Simulation summary

According to PBE, ordered KI₀.₇₅Cl₀.₂₅ in Pm3̄m has a volumetric mass density of 2.74 g/cc, an energy relative to competing phases of 31 meV per atom and an atomization energy per atom of 2.70 eV atom⁻¹.
At the PBE level, NaCr2O4 in C2/m shows a volumetric mass density of 3.87 g/cc, an energy relative to competing phases of 37 meV per atom, an atomization energy per atom of 5.04 eV atom⁻¹ and an electronic DOS g(EF) of 0.38 per eV per atom.
At the r2SCAN level, Li₂VO₂ in P3̄m1 shows a volumetric mass density of 3.73 g/cc, an energy relative to competing phases of 100 meV per atom and an atomization energy per atom of 4.77 eV atom⁻¹.
At the r²SCAN+rVV10 level, BiInS₃ in Pnma shows a volumetric mass density of 5.63 g/cc, an energy relative to competing phases of 88 meV per atom and an atomization energy per atom of 3.42 eV atom⁻¹.
At the PBE level, EuGa₂ in P6₃/mmc shows a volumetric mass density of 7.14 g/cc, an energy relative to competing phases of -33 meV per atom, an atomization energy per atom of 2.97 eV atom⁻¹ and an electronic DOS g(EF) of 0.33 per eV per atom.
At the r2SCAN level, V₅NiGa₂ in P4̄m2 shows a volumetric mass density of 7.23 g/cc, an atomization energy per atom of 4.46 eV atom⁻¹ and an electronic DOS g(EF) of 0.82 per eV per atom.
According to r2SCAN, Gd₃InN in Pm3̄m has a volumetric mass density of 8.60 g/cc, an energy relative to competing phases of -77 meV per atom, an atomization energy per atom of 4.93 eV atom⁻¹ and an electronic DOS g(EF) of 0.31 per eV per atom.
According to r2SCAN, NaLi2FeAs2 in I-42d has a volumetric mass density of 3.52 g/cc, an energy relative to competing phases of 73 meV per atom and an atomization energy per atom of 2.95 eV atom⁻¹.
At the r²SCAN+rVV10 level, Ba₃PtPo₂ in P3̄m1 shows a volumetric mass density of 6.99 g/cc, an energy relative to competing phases of 95 meV per atom and an atomization energy per atom of 4.38 eV atom⁻¹.
At the r²SCAN+rVV10 level, Cs₂La₃YCl₁₄ in P2₁/m shows a volumetric mass density of 3.46 g/cc, an energy relative to competing phases of 25 meV per atom and an atomization energy per atom of 4.59 eV atom⁻¹.
According to r2SCAN, Ba7Ru4O15Br2 in R-3m has a volumetric mass density of 5.67 g/cc, an energy relative to competing phases of -4 meV per atom, an atomization energy per atom of 5.27 eV atom⁻¹ and an electronic DOS g(EF) of 0.08 per eV per atom.
At the r2SCAN level, double perovskite Ba₂MgMoO₆ shows a volumetric mass density of 6.14 g/cc and an atomization energy per atom of 5.74 eV atom⁻¹.
At the r²SCAN+U+rVV10 level, LiTl₂FeCl₆ in Fm3̄m shows a volumetric mass density of 4.87 g/cc.
According to r2SCAN, U₂Ge in Pnma has a volumetric mass density of 13.74 g/cc, an energy relative to competing phases of -45 meV per atom, an atomization energy per atom of 5.27 eV atom⁻¹ and an electronic DOS g(EF) of 1.26 per eV per atom.
According to r²SCAN+rVV10, CaBiS₂Cl in Pnma has a volumetric mass density of 4.52 g/cc and an atomization energy per atom of 4.00 eV atom⁻¹.
At the PBE level, LiEu₂CuGe₂ in Imm2 shows a volumetric mass density of 6.46 g/cc, an energy relative to competing phases of 87 meV per atom, an atomization energy per atom of 3.19 eV atom⁻¹ and an electronic DOS g(EF) of 0.94 per eV per atom.
At the PBE level, YHTe in P6̄m2 shows a volumetric mass density of 6.15 g/cc, an energy relative to competing phases of -89 meV per atom and an atomization energy per atom of 4.12 eV atom⁻¹.
At the r²SCANh level, KMoO₃ in Pm3̄m shows a volumetric mass density of 5.12 g/cc.
Experiment gives BaCdSb2 (I4/mmm) a density of 6.56 g/cm³ (SrZnBi2 type, single crystal, X-ray density, X-ray diffraction). According to HSEsol, BaCdSb2 in I4/mmm has a volumetric mass density of 6.64 g/cc and an energy relative to competing phases of 12 meV per atom.
At the rev-vdW-DF2 level, SbS₂ClF₆ in Cm shows a volumetric mass density of 2.78 g/cc and an energy relative to competing phases of 131 meV per atom.
At the r2SCAN level, Rb₂AgHgF₆ in I4/mmm shows a volumetric mass density of 5.47 g/cc, an energy relative to competing phases of 10 meV per atom and an atomization energy per atom of 3.12 eV atom⁻¹.
At the r2SCAN level, SbAs₇ in P1 shows a volumetric mass density of 5.27 g/cc, an energy relative to competing phases of 44 meV per atom and an atomization energy per atom of 2.79 eV atom⁻¹.
According to r²SCAN+rVV10, LiFe₂Cl₆ in Fdd2 has a volumetric mass density of 2.95 g/cc and an atomization energy per atom of 3.54 eV atom⁻¹.
According to r²SCAN+rVV10, Sr2Mn2SbAs3 in Imm2 has a volumetric mass density of 5.45 g/cc, an energy relative to competing phases of -15 meV per atom and an atomization energy per atom of 3.77 eV atom⁻¹.
According to PBE, LiBaTaSe₄ in I4̄ has a volumetric mass density of 4.88 g/cc and an atomization energy per atom of 4.39 eV atom⁻¹.
At the r2SCAN level, K₄Li₂Pr₄Bi₅ in P3̄m1 shows a volumetric mass density of 4.76 g/cc, an energy relative to competing phases of 0 meV per atom and an electronic DOS g(EF) of 0.30 per eV per atom.
At the r2SCAN level, Li₂AgBiO₄ in P2/m shows a volumetric mass density of 6.22 g/cc and an atomization energy per atom of 3.69 eV atom⁻¹.
According to r2SCAN, OsGeP₄ in C2/c has a volumetric mass density of 6.56 g/cc, an energy relative to competing phases of 64 meV per atom and an atomization energy per atom of 4.58 eV atom⁻¹.
According to r2SCAN, Gd₂MoO₆ in Ccce has a volumetric mass density of 7.00 g/cc and an atomization energy per atom of 6.55 eV atom⁻¹.
Measurements on WSe2 (P63/mmc) find a cohesive energy of 5.13 eV per atom (heats of formation). Measurements on WSe2 (hexagonal, P63/mmc) find a density of 9.2 g/cm³ (298 K). According to PBE, tungsten(IV) selenide (WSe₂) in P31m has a volumetric mass density of 7.55 g/cc, an energy relative to competing phases of 148 meV per atom and an atomization energy per atom of 4.96 eV atom⁻¹.
At the r2SCAN level, Tm₂SeS₂ in P1 shows a volumetric mass density of 6.13 g/cc and an energy relative to competing phases of 28 meV per atom.
According to r2SCAN, La₃AsO₆ in P1 has a volumetric mass density of 6.04 g/cc, an energy relative to competing phases of 77 meV per atom and an atomization energy per atom of 6.27 eV atom⁻¹.